Calculated properties

PBEsol run on marcasite-type FeSe2, (010) surface plane, t_film = 14.5 Å (remark: doubtful) finished: conduction band minimum below the vacuum level = 4.95 eV
optB86b-vdW run on BiSbTe3 (R3m), sheet, 1-layer slab finished: conduction band minimum below the vacuum level = 4.42 eV
LAK run on Ge, (001) surface plane, H-passivated thin film, t = 17.3 Å finished: conduction band minimum below the vacuum level = 3.63 eV
r2SCAN+D3(BJ) run on In2GaP3 (I-4m2), (100) surface plane, t_film = 8.1 Å finished: conduction band minimum below the vacuum level = 3.99 eV
vdW-DF-C09 run on SnSSe (Cm), sheet, 1-layer slab (remark: doubtful) finished: conduction band minimum below the vacuum level = 5.36 eV
PBE+D3 run on BeSnP2, (110) film, about 10 Å thick, orientation given in the ordered crystal's axes, with antimony in place of the outermost phosphorus finished: conduction band minimum below the vacuum level = 4.11 eV
HSE06@PBE run on K2PtS2 (Immm), (010) surface plane, t_film = 13.7 Å finished: conduction band minimum below the vacuum level = 3.06 eV
revTPSS run on 2H-WSSe, sheet, 2 layers thick (remark: doubtful) finished: conduction band minimum below the vacuum level = 3.36 eV
HSE06@PBE run on hexagonal GeO2, (0001) surface plane, t_film = 7.5 Å finished: conduction band minimum below the vacuum level = 4.77 eV
PBEsol run on HfSiC2 (R3m), (11-20) surface plane, t_film = 5.0 Å finished: conduction band minimum below the vacuum level = 3.64 eV
HSE06 run on YScInN3 (Imm2), (010) surface plane, t_film = 9.4 Å finished: conduction band minimum below the vacuum level = 2.02 eV
PBE+D3(BJ) run on HfZrSnSe6 (Cm), sheet, 2 layers thick finished: conduction band minimum below the vacuum level = 5.39 eV